Simulation summary

Crystal  Space group  Case  Functional  Mean radial displacement of the defect's first coordination shell (positive outward) [angstrom]  Maximum change in position of a host atom [angstrom]
Ge15Si  P3m1  neutral Ge vacancy (site 2 of 15), 48-atom cell  GGA-PBE  -0.603  2.188